DFT results

Q: What does harmonic transition-state theory on optB88-vdW//rev-vdW-DF2 give for the step MoO2Cl2* + Si* → MoO2Cl* + SiCl* on Mo(110) with a preadsorbed Si coverage of 10.7 nm⁻² (1.12 nm² surface supercell) (remark: the same calculation in rev-vdW-DF2 missed its lab check on clean surfaces' barriers; an adsorbed state may be short-lived; the surface itself rearranges; may be too fast, as any rise to the separated fragments isn't counted)?
A: The base-10 logarithm of the per-site forward rate constant in s⁻¹ at 200 °C and unit coverages is 4.1, the base-10 logarithm of the per-site forward rate constant in s⁻¹ at 300 °C and unit coverages is 5.6 and the base-10 logarithm of the per-site forward rate constant in s⁻¹ at 400 °C and unit coverages is 6.7.

Task: estimate the LAK result for TiAl3-type TaGa3 (at the r2SCAN equilibrium geometry).
Answer: ballistic conductance per unit area across the (001) plane 0.172 ×10¹⁵ S/m², ballistic conductance per unit area across the (100) plane 0.154 ×10¹⁵ S/m², ballistic conductance per unit area across the (110) plane 0.151 ×10¹⁵ S/m², ballistic conductance per unit area across the (101) plane 0.160 ×10¹⁵ S/m² and ballistic conductance per unit area across the (111) plane 0.155 ×10¹⁵ S/m²

Task: estimate the DFT (PBEsol) result for a single Mo adatom on the Ru(0001) surface whose outermost layer is one-quarter Zn (remark: the same calculation in r2SCAN+rVV10 missed its lab check on metal adatoms; the added element's arrangement is assumed).
Answer: adsorption energy relative to the free atom (negative = bound) -6.276 eV

Task: estimate the HSE06 on r²SCAN+rVV10 geometries result for a slab model of the monoclinic ZrO2 (100) surface (P21/c, free-standing, 6 cation layers) (with 2 adsorbed H2O per face in a 28 Å² surface unit cell) (remark: not checked against measurements; sensitive to the arrangement of H; the k-mesh can miss a band edge).
Answer: E_vac − E_CBM(bulk) averaged over both faces 2.31 eV

Q: What does ωB97M-V//ωB97X-D3(BJ) give for gaseous MoCp2(OMe)2 (name: bis(cyclopentadienyl)dimethoxomolybdenum)?
A: The relative electronic energy of the triplet (singlet = 0) is 0.49 eV.

Task: estimate the rev-vdW-DF2//r²SCAN+rVV10 result for InMe3 adsorbed on Si(100)-(2×1), with one Cl on each dimer atom (coverage 0.85 per nm², intact) (remark: not checked against measurements; at best metastable, as a reacted form is lower in r2SCAN+rVV10).
Answer: adsorption energy, negative when adsorption is favourable -0.36 eV

Task: estimate the transition-state theory on RPBE//r²SCAN+rVV10 result for the etch step (*O)3SiF + CF4(g) → (*O)2SiF2 + *OCF3 (CF4 breaking the Si-O back bond) on amorphous SiO2 with 4.1 OH per nm² (at the Si that starts bonded to F at 1.56, O at 1.61, O at 1.62 and O at 1.63 Å, whose 1.63 Å bond breaks, 1.45 nm² cell) (remark: r2SCAN+rVV10 missed its lab check on barriers; one patch of a glass that a learned potential made; one site of one small amorphous model; the surface is metastable, as it has a lower form).
Answer: log10(r/s⁻¹) for barrier crossing per vacant site from the gas at 1 Torr and 25 °C -54.9, log10(r/s⁻¹) for barrier crossing per vacant site from the gas at 1 Torr and 250 °C -30.4 and log10(r/s⁻¹) for barrier crossing per vacant site from the gas at 1 Torr and 600 °C -17.1

Task: estimate the HSE06 hybrid DFT result for one F atom replacing one O atom in a-InGaZnO4 at a reduced density of 4.75 g/cm³ (in place of an O atom that was bonded to Ga at 1.83 and 1.85 Å and Zn at 1.90 Å, Fermi level at the bottom of the conduction band, with 1/2 F2 and 1/2 O2 as references) (remark: a learned potential made the glass; not checked against measurements; one site in one model).
Answer: ΔEf (charge +1) -0.53 eV and ΔEf (charge -1) 0.23 eV

Task: estimate the optB88-vdW//rev-vdW-DF2 result for the reaction IrO(chd)* → Ir(chd)* + O* on Ir(111) (chd: 1,3-cyclohexadiene) (remark: this method puts whole depositions too far uphill).
Answer: ΔE_rxn (species adsorbed separately) -0.22 eV

Task: estimate the HSE06 hybrid DFT result for a V_Mg-Na_Mg pair in magnesium oxide MgO (energetically preferred configuration in each charge state) (remark: the supercell may bias an open shell's anisotropy; not checked against measurements).
Answer: variation in defect formation energy with Fermi level at the top of the valence band, charge state +1, isotropic volume change of -1.5% 124 meV, variation in defect formation energy with Fermi level at the top of the valence band, charge state +1, isotropic volume change of +1.5% -132 meV, ΔEf at -2% biaxial strain in the (001) plane, lowest-energy defect orientation, q = +1, EF = E_VBM 255 meV, ΔEf at +2% biaxial strain in the (001) plane, lowest-energy defect orientation, q = +1, EF = E_VBM -226 meV, formation energy at -1% strain under [110] uniaxial stress relative to the unstrained crystal, charge state +1, energetically most favourable orientation, Fermi level at the valence band maximum 66 meV and formation energy at +1% strain under [110] uniaxial stress relative to the unstrained crystal, charge state +1, energetically most favourable orientation, Fermi level at the valence band maximum -21 meV

Q: What does RPBE//rev-vdW-DF2 give for AlBrCl2* → AlBrCl* + Cl* on the Al-terminated Al3Ti(110) surface?
A: The activation barrier relative to the adsorbed reactant is 0.22 eV and the Ea,app (from the gas-phase reactant) is -1.01 eV.

Task: estimate the PBE0-D3(BJ)/SMD//B3LYP-D4 result for the reaction of aqueous HF with GeH(SiH3)F-H (a cluster model of SiGe) that breaks the Ge-H bond (explicit solvation by 3 further H2O, 1 mol dm⁻³ etchant, by an associative mechanism) (remark: this method missed its lab check; in ωB97M-V/SMD it lies below a neighboring minimum, so is no barrier from that side).
Answer: Gibbs energy change at 25 °C on going from the separated reactants to transition state 1 (Ge-F formation accompanied by 2 H transfers) 35.6 kJ/mol

Q: What does r²SCAN+rVV10//rev-vdW-DF2 give for the reaction AlH3* → AlH2* + H* on Cu(111) (remark: this method puts whole depositions too far uphill)?
A: The ΔE_rxn (species adsorbed separately) is -0.07 eV.

Task: estimate the ωB97M-V/C-PCM//B3LYP-D4 result for Si-Si bond cleavage in SiH(SiH3)2-SiH3 (a cluster model of silicon) by H2F3⁻ in aqueous solution (explicit solvation by 3 further H2O, 1 mol dm⁻³ etchant, by an associative mechanism) (remark: this method missed its lab check).
Answer: ΔG‡ at 25 °C (maximum rise in G from the reactants or any prior minimum) 122.0 kJ/mol and log10 of the reaction rate per bond in 1/s from the Eyring equation at 25 °C with 1 M etchant -8.6

Task: estimate the rev-vdW-DF2 result for thiophene adsorbed on bare Rh(111) (associative (non-dissociative) adsorption at 1.01 nm⁻²) (remark: at best metastable, as a reacted form is lower in r2SCAN+rVV10).
Answer: shortest bond from adsorbate S to surface Rh 2.28 angstrom

Q: What does LAK on r²SCAN geometries give for ZnO (P63mc) with La on 6.25% of the Zn sites (2.6×10²¹ cm⁻³) (periodic array of neutral dopants, at the undoped r2SCAN lattice, no spin-orbit coupling) (remark: not checked against measurements)?
A: The valence band edge shift due to doping (lowest split component) is -0.577 eV, the VBM spectral weight (lowest split component) is 9 %, the valence band edge shift due to doping (second split component from the bottom) is 0.046 eV and the spectral weight carried by the second-lowest component of the split valence band maximum is 73 %.